Calculated properties

Within r²SCAN's bands fitted to HSE06's (with spin-orbit coupling), tetragonal Be2SnGeSb4 [I-4, #82] is found to have an input bandgap (HSE06+SOC) of 0.37 eV. Within DFT-r2SCAN, double perovskite La2CoIrO6 is found to have an E_f of -2.41 eV per atom. cubic In3AlP4 (indium aluminum phosphide) [P-43m, #215] was studied in DFT-r2SCAN, where its maximum directional lattice thermal conductivity at room temperature from the Boltzmann transport equation with r2SCAN equals 37.94 W m⁻¹ K⁻¹. Ag2GaBSe4 [I-4] was studied in r²SCAN with the gap of HSE06, with independent particles, where its imaginary part of the film's refractive index at 193 nm equals 1.78 and its optical constant n of the film at a wavelength of 193 nm equals 2.34.